Calculated properties

NaCl-type MgO with 4 Al on Mg sites and 2 vacant Mg sites in 16 formula units, most stable ordering identified (C2/m), optimized at zero stress | PBEsol (remark: not checked against measurements) | lowest zone-center optical phonon (30-atom cell, no LO-TO splitting): 137 cm-1 | highest zone-center optical phonon (30-atom cell, no LO-TO splitting): 712 cm-1
Ruddlesden-Popper Sr4Ti3O10 with 4 Pb for Sr in 2 formula units, lowest arrangement found, stress-free, space group P1 | PBEsol (remark: not checked against measurements) | lowest zone-center optical phonon (34-atom cell, no LO-TO splitting): 34 cm-1 | highest zone-center optical phonon (34-atom cell, no LO-TO splitting): 815 cm-1